Simulation summary

| crystal | symmetry | case | theory | remark | result |
|---|---|---|---|---|---|
| (111)-oriented CoSi2 with a bare surface ending in the atomic planes Si, Co, Si | - | surface Co atom (bonded to 7 Si, and to S of the adsorbate; 0.7 Å below the adsorbate-free surface's top heavy atom) beside reacted SOCl2 (split into OS (on Co and Si) and 2 × Cl (on Co and Si)), θ = 0.91 nm⁻² | r²SCAN ΔSCF on r²SCAN+rVV10 geometries | its lab check passed, but had no case like this; its calibration, in a metal, may not carry over; other products may be lower | Fermi-referenced Co 2p3/2 XPS binding energy calibrated to a single measured peak 778.54 eV |
| amorphous Si2N2O functionalized with NH2 at 1.7/nm², OH at 3.4/nm² and NH at 3.4/nm² | - | reaction O-H* + MoCl5 → O-MoCl4* + HCl, cell footprint 1.18 nm² | optB88-vdW//r²SCAN+rVV10 | not checked against measurements; its edge-sharing tetrahedra may be unusually reactive; one patch of a glass that a learned potential made; the slab has a lower form | energy of the adsorbed products relative to the separated reactants -0.91 eV; net reaction energy with reactants and products at infinite separation -0.86 eV; byproduct desorption energy, E_des 0.06 eV |
| an isolated pair of neutral Mg and Si atoms | - | lowest electronic state found, relative to the separate atoms | scalar-relativistic MP2 | not checked against measurements | interaction energy at a separation of 1.4 Å 12.95 eV; interaction energy at a separation of 1.5 Å 9.519 eV; interaction energy at a separation of 1.6 Å 6.664 eV; interaction energy at a separation of 1.8 Å 2.736 eV; interaction energy at a separation of 2 Å 0.629 eV; interaction energy at a separation of 2.2 Å -0.375 eV |
| gaseous MoCl(CO)5⁺ | - | triplet, cation of: pentacarbonylchloromolybdenum | ωB97X-D3(BJ) | - | d(Mo–Cl) 2.280 Å; distance from the Mo centre to the nearest ligand C atom 2.136 Å; longest Mo(center)–C(ligand) distance 2.189 Å; smallest ∠(C–Mo–C) 90 deg; largest angle subtended at Mo by two C atoms 179 deg; smallest angle subtended at molybdenum by its carbon and chlorine neighbours 89 deg |
| amorphous Ga2O3 containing an O_i defect | - | site optimized at q = 0 to a peroxide unit, with Ga neighbors 1.89 and 2.02 Å from one O and 1.88 and 2.05 Å from the other | HISS | a learned potential made the glass; not checked against measurements, and a related check on crystals missed; a single hole may be bound too weakly; one site in one model | E_c − ε(-/0) 1.62 eV; E_c − ε(2-/-) 2.78 eV; ε(-/0) − E_v 2.86 eV; ε(2-/-) − E_v 1.71 eV |
| supported Ta_5 cluster on bare c-TaN(100) with a distorted substrate | - | - | PBEsol | a soft, vacancy-free slab, unlike the real crystal; the same calculation in r2SCAN+rVV10 missed its lab check; reactions weren't searched for, so a lower one may exist | energy of the surface-bond-breaking configuration relative to the lowest-energy intact configuration -1.00 eV |
| gaseous TeEtCl | - | name: chloro(ethyl)tellurium | ωB97M-V//ωB97X-D3(BJ) | - | tellurium 5p content of the orbital vacated by vertical electron removal 86 %; chlorine 3p content of the orbital vacated by vertical electron removal 11 %; root-mean-square radius of the orbital emptied on vertical ionisation 1.7 Å |
| monoclinic HfO2 | P21/c | Cr on Hf's site, charge -1, spin 3/2, about C1 symmetry, nucleus: O with 1 Cr at 2.04 Å and 2 Hf at 2.05 to 2.12 Å, 2.04 Å from the atom with the most spin | HSE06 | - | atomic p spin population ρ_p (PAW sphere) -0.007 electrons |
| CH2 adsorbed on Ir(111) already carrying 7.8 CH3 adsorbates per square nanometre | - | 1.03 nm² of surface per periodic cell | rev-vdW-DF2 | the layer rearranges into a higher form than its reference, and a lower one may exist; an adsorbed state may be short-lived | shortest C–Ir bond length between adsorbate and surface 2.06 Å; internal C-H bond length of the adsorbate 1.10 Å |
| bare Ru(0001) | - | reaction Ru(EtCp)2 → C14H17Ru* + H* (by C-H scission; Ru(EtCp)2 = bis(ethylcyclopentadienyl)ruthenium) at a full inhibitor layer of butanal (bound by butanal → C4H7O* + ½ H2; 3.8 per nm²), 1.57 nm² cell, gas at 10 Pa | transition-state theory on rev-vdW-DF2//r²SCAN+rVV10 | not checked against measurements; assumes that the H is carried off; the inhibitors move aside, over an unknown barrier; with estimated vibrations | log10 of the net rate per site in s⁻¹ at 150 °C, for this reaction in the absence of competing ones -10.0; log10 of the net rate per site in s⁻¹ at 250 °C, for this reaction in the absence of competing ones -8.4; log10 of the net rate per site in s⁻¹ at 350 °C, for this reaction in the absence of competing ones -7.3 |
| clean (11-20)-oriented AlN surface | - | reaction Ge (adatom) + Al (top layer) → Ge (top layer) + Al (adatom) (an adatom's exchange into the top layer), cell cross-section 1.07 nm² parallel to the surface | HSE06-D3(BJ)//r²SCAN+rVV10 | not checked against measurements; a higher saddle may lie on the way | reaction barrier 2.67 eV; energy barrier of the reverse step 1.55 eV |
| zinc-blende ZnS | F-43m | vacancy of Zn next to a vacancy of Zn, in its lowest form at each charge | HSE06 | the pair may not be bound; an unsure charge correction; not checked against measurements | pressure derivative of the (-2/-3) level position above the valence-band maximum -21 meV/GPa; d(E_C − E_T)/dp, -2/-3 level 84 meV/GPa |
| Mo(NH2)(HF)F3* → Mo(NH2)F3* + HF* on the Mo/N-terminated β-Mo2N(001) surface | - | - | harmonic transition-state theory on optB88-vdW//rev-vdW-DF2 | the same calculation in rev-vdW-DF2 missed its lab check on barriers | base-10 logarithm of the forward reaction rate constant in s⁻¹ at 200 °C 11.3; base-10 logarithm of the forward reaction rate constant in s⁻¹ at 300 °C 11.6; base-10 logarithm of the forward reaction rate constant in s⁻¹ at 400 °C 11.7 |
| α-LiBi | - | - | RPBE + Boltzmann transport | the same calculation in r2SCAN missed its lab check | electron-phonon resistivity at 373 K along [100] 13.2 μΩ-cm; phonon-limited electrical resistivity along c at 373 K 30.0 μΩ-cm; phonon-limited electrical resistivity at 373 K, averaged over directions 16.2 μΩ-cm |
| α-AlF3(11-20) | - | reaction Al* + 3 F* + pyridine(g) → Al vacancy + AlF3(py)(g) (py = pyridine) at a top Al atom (originally bonded to 5 F), simulation cell with a 1.39 nm² cross-section parallel to the surface | HSE06-D3(BJ)//r²SCAN+rVV10 | not checked against measurements | overall reaction energy per atom removed 1.97 eV |
| amorphous In-Ga-Zn-O (In:Ga:Zn = 5:1:6) | - | 13 O atoms (those within 4 Å of the defect) at an O vacancy holding one H (charge +1; as H on metal; the missing O was bonded to 1 In, 1 Ga and 2 Zn; nearest metals Ga at 1.8 Å, Zn at 2.0 Å, In at 2.1 Å, Zn at 2.7 Å and Zn at 3.0 Å) | r2SCAN | not checked against measurements; a learned potential made the glass; without the cell's charged background, about 0.2 eV higher per unit of positive charge | mean O 1s ΔBE (initial state, same atoms, defective minus defect-free) 0.19 eV |
| Si(111):F with a single F on every topmost Si atom | - | surface F atom (bonded to Hf of the adsorbate; 0.1 Å above the adsorbate-free surface's top heavy atom) beside reacted HfCl4 (split into Cl3FHf (with F from the slab, on F) and Cl (on Si)), θ = 0.87 nm⁻² | r²SCAN+rVV10 | an idealized termination; other products may be lower | fluorine–hafnium bond distance to the adsorbate 1.93 Å |
| NH3-covered Al-terminated Al3Ta(110) | - | 1.4 nm² of surface per periodic cell | harmonic free energies on r²SCAN+rVV10//rev-vdW-DF2 | not checked against measurements; rough, and ignores reactions | θ_eq(200 °C, 10 Pa NH3) 0.0 per nm²; θ_eq(300 °C, 10 Pa NH3) 0.0 per nm²; θ_eq(400 °C, 10 Pa NH3) 0.0 per nm² |
| InGaZnO4 in a low-density amorphous state at 4.75 g/cm³ | - | Ga atom (neighbours O at 1.80, 1.86 and 1.88 Å; nearest metal Zn at 2.79 Å; 1.78 Å from the defect) with the most spin in its sphere at an O vacancy (charge +1; the missing O was bonded to 2 In and 1 Ga; nearest metals Ga at 1.8 Å, In at 2.3 Å, In at 2.6 Å, Zn at 2.7 Å and Ga at 3.1 Å) | r2SCAN | a learned potential made the glass; this form is never the stable one in HSE06 | s-projected atomic spin population (PAW sphere) 0.091 electrons; p-electron spin moment of the atom within its PAW sphere 0.098 electrons; d spin density integrated over the atom's PAW sphere 0.006 electrons |
| single Cl atom adsorbed on a suspended 2H-MoS2 monolayer | - | - | HSE06 | - | charge state with the lowest formation energy at midgap E_F 0.00 e; q_max (stable charge states) 1 e; minimum stable charge state -1 e |
| gas-phase reaction BMe2(vinyl) → BHMe2 + C2H2 | - | - | r²SCAN-D4//PBE0-D3(BJ) | not checked against measurements | ΔH(298 K) of reaction 210.6 kJ mol⁻¹ |
| gaseous PF4⁺ | - | singlet, cation of: phosphorus tetrafluoride | ωB97X-D3(BJ) | - | P–F distance (center to ligand) 1.486 Å; F–P–F interatomic angle 109 deg |
| N on O's site in amorphous In-Ga-Zn oxide (In:Ga:Zn = 2:3:1) | - | at an O site originally bonded to Ga at 1.91 Å, Zn at 1.95 Å, Zn at 1.98 Å, In at 2.20 Å, Fermi level at the conduction band minimum, against ½N2 and ½O2 | HSE06 | a learned potential made the glass; not checked against measurements, and a related check on crystals missed; a single hole may be bound too weakly; one site in one model | formation energy at charge 0 4.77 eV |
| tetragonal (P42/nmc) HfO2 with Al on 6.25% of the cation sites and compensating vacancies on 1.56% of the O sites | - | clamped to the polar phase's (111) plane at +2% biaxial strain, in its own lowest orientation, one quasi-random Hf30Al2O63 cell | r²SCAN+rVV10 | the tetragonal cell is distorted, and is tetragonal only on average | CN_eff(Al) 4.4; mean Al bond length 1.833 Å; CN_eff(Hf) 6.3; mean Hf bond length 2.126 Å; CN_eff(O) 3.1; mean O bond length 2.102 Å |